Computed values

Crystal  Case  Theory  Remark  Result
hydroxyl-terminated hexagonal La<sub>2</sub>O<sub>3</sub>(0001) with a surface OH density of 10.0 nm⁻²  surface O atom (bonded to 3 La, and to Al of the adsorbate; 0.7 Å below the adsorbate-free surface's top heavy atom) beside the adsorbed product of the step O-H* + AlMe2Cl → O-AlMeCl* + CH4, areal coverage of 0.83 per square nanometer  r2SCAN ΔSCF on r2SCAN+rVV10 geometries  its lab check passed, but had no case like this; one of several forms of this termination; the surface is metastable, as it has a lower form; the substrate's O line converged slowly; the product may have lower forms; a little less sure, as it converged slowly  oxygen 1s core-electron binding energy shift (ΔCEBE) from the same level in the substrate 0.82 eV; O 1s core-level shift from the substrate line (final-state part only) 0.63 eV
low-density a-InGaZnO<sub>4</sub> (ρ = 5.53 g/cm³)  O atom (neighbours Ga at 1.93 Å (which has 4 O), Zn at 2.01 Å (4 O), Zn at 2.08 Å (4 O), In at 2.18 Å (5 O); 2.56 Å from the defect) at an O vacancy holding two H (charge 0; as two H on metals; the missing O was bonded to 3 In and 1 Ga; nearest metals Ga at 1.9 Å, In at 2.3 Å, In at 2.4 Å, In at 2.8 Å and Zn at 3.3 Å)  LAK ΔSCF on r2SCAN geometries  not checked against measurements; a learned potential made the glass; includes a lasting rearrangement of the glass  oxygen 1s core-level binding energy minus its mean value in the film without defects -0.37 eV
amorphous SiO<sub>2</sub> surface at a coverage of 4.1 F atoms per nm²  O atom (bonded to P, and to Si of the surface) of intact adsorbed BuPO3H2, areal coverage of 0.69 per square nanometer  HSE06 ΔSCF on r2SCAN+rVV10 geometries  not checked against measurements; one small patch, and a learned potential made the glass; the surface is metastable, as it has a lower form  core-level O 1s binding-energy shift (relative to O bonded to P in gaseous BuPO3H2) 2.66 eV
amorphous Ga-Zn oxide (Ga:Zn = 1:2)  O atom (of a hydroxyl; neighbours Ga at 1.85 Å (which has 4 O), Zn at 2.00 Å (4 O), Zn at 2.32 Å (5 O); H at 1.002 Å; 1.0 Å from the defect) at interstitial H (charge +1; as a hydroxyl; nearest metals Zn at 2.2 Å, Ga at 2.5 Å, Zn at 2.5 Å, Zn at 2.9 Å and Ga at 3.0 Å)  r2SCAN ΔSCF  a learned potential made the glass; without the cell's charged background, about 0.2 eV higher per unit of positive charge  oxygen 1s core-level binding energy minus its mean value in the film without defects 1.11 eV
amorphous Ga-Zn oxide (Ga:Zn = 2:1)  O atom (of a hydroxyl; neighbours Ga at 2.00 Å (which has 3 O), Zn at 2.07 Å (5 O), Zn at 2.23 Å (4 O); H at 0.986 Å; 0.99 Å from the defect) at interstitial H (charge -1; as a hydroxyl; nearest metals Zn at 2.4 Å, Ga at 2.4 Å, Ga at 2.4 Å, Zn at 2.5 Å and Ga at 2.6 Å)  LAK ΔSCF on r2SCAN geometries  a learned potential made the glass; metals trap two of the electrons; includes a lasting rearrangement of the glass; without the cell's charged background, about 0.2 eV higher per unit of positive charge  oxygen 1s core-level binding energy minus its mean value in the film without defects 0.75 eV
SiO2 on Si(001)  O atom (bonded to 2 Si at 1.63 Å with an angle of 128°; 1.5 Å from the defect's centre; 1.8 Å into the amorphous SiO2 from the interface) at a regular Si-Si bond with added 2 F (charge 0; 1.1 Å into the amorphous SiO2 from the interface) in a stack  HSE06 ΔSCF  atoms' shifts narrowly missed their lab check; one small model of the interface; atoms move off their sites  defect-induced shift in the O 1s binding energy of the same atom 0.17 eV
HfO<sub>2</sub>/SiO<sub>2</sub>/strained-Si<sub>0.75</sub>Ge<sub>0.25</sub>(001) stack (Si in-plane lattice parameter)  O atom (bonded to 2 Si at 1.61 to 1.63 Å with an angle of 148°; 2.1 Å from the defect's centre; at the Si0.75Ge0.25/SiO2 interface at the channel's lower face) at a Si dangling bond (backed by two Ge and one O) with added Cl (charge 0; 0.5 Å into the amorphous SiO2 from the Si0.75Ge0.25/SiO2 interface at the channel's lower face) in a stack  PBEsol ΔSCF on HSE06 geometries  atoms' shifts narrowly missed their lab check; one small model of the interface; the alloy is an ordered stand-in  O 1s XPS chemical shift from the mean line inside the amorphous SiO<sub>2</sub> on the top face of the channel in the defect-free stack -1.07 eV; initial-state (ground-state) contribution to the O 1s CLS vs. the mean line in defect-free amorphous SiO<sub>2</sub> on the upper face of the channel -0.08 eV; final-state effect on the O 1s core-level shift relative to the mean O 1s line of pristine amorphous SiO<sub>2</sub> on the channel's upper face -0.99 eV
amorphous 2:1:1 indium-gallium-zinc oxide  O atom (neighbours Ga at 1.83 Å (which has 4 O), In at 2.09 Å (5 O), In at 2.18 Å (6 O); 2.47 Å from the defect) at an O vacancy with one H 2.6 Å away (charge -1; as H on metal; the missing O was bonded to 3 In; the metals nearest to the vacant site are In at 1.7 Å, In at 1.8 Å, In at 2.3 Å, In at 3.1 Å and Ga at 3.4 Å)  LAK ΔSCF on r2SCAN geometries  not checked against measurements; a learned potential made the glass; it may ionize in a larger cell; metals trap two of the electrons, and in HSE06 such forms are almost never as stable as charge +1; without the cell's charged background, about 0.2 eV higher per unit of positive charge  oxygen 1s core-level binding energy minus its mean value in the film without defects -0.49 eV
zircon (ZrSiO<sub>4</sub>)  P<sub>Si</sub>–H<sub>i</sub> complex, charge 0, atom: O with 1 P at 1.63 Å and 2 Zr at 2.13 to 2.19 Å, 1.6 Å from the defect  PBEsol ΔSCF on r2SCAN geometries  such values missed their lab check  ΔE<sub>B</sub>(O 1s) relative to the perfect crystal 0.13 eV
bilayer of a-HfO<sub>2</sub> on top of a-In<sub>3</sub>GaZn<sub>2</sub>O<sub>8</sub>  O atom (bonded to 4 Hf at 2.03 to 2.42 Å; 4.8 Å into the amorphous HfO2 from the interface) in a stack  r2SCAN ΔSCF on HSE06 geometries  atoms' shifts narrowly missed their lab check; one small model of the interface  O 1s binding energy shift relative to the average inside the amorphous HfO<sub>2</sub> 0.23 eV
a-In-Zn-O (cation ratio In:Zn = 1:2)  O atom (of a hydroxyl; neighbours Zn at 1.92 Å (which has 4 O), Zn at 2.04 Å (4 O), In at 2.35 Å (6 O); H at 1.000 Å; 1.0 Å from the defect) at interstitial H (charge -1; as a hydroxyl; nearest metals Zn at 2.3 Å, Zn at 2.4 Å, In at 2.8 Å, Zn at 3.0 Å and In at 3.0 Å)  HSE06 ΔSCF on r2SCAN geometries  a learned potential made the glass; it may ionize in a larger cell; metals trap two of the electrons, and in HSE06 such forms are almost never as stable as charge +1; without the cell's charged background, about 0.2 eV higher per unit of positive charge  oxygen 1s core-level binding energy minus its mean value in the film without defects 1.36 eV
amorphous 4:1:1 indium-gallium-zinc oxide  O atom (of a hydroxyl; neighbours Ga at 1.94 Å (which has 4 O), In at 2.20 Å (3 O), In at 2.32 Å (6 O); H at 1.019 Å; 1.02 Å from the defect) at interstitial H (charge -1; as a hydroxyl; nearest metals Ga at 2.5 Å, Ga at 2.5 Å, In at 2.6 Å, In at 2.7 Å and In at 2.8 Å)  LAK ΔSCF on r2SCAN geometries  a learned potential made the glass; the structure isn't a minimum in HSE06; metals trap two of the electrons, and in HSE06 such forms are almost never as stable as charge +1; without the cell's charged background, about 0.2 eV higher per unit of positive charge  oxygen 1s core-level binding energy minus its mean value in the film without defects 2.07 eV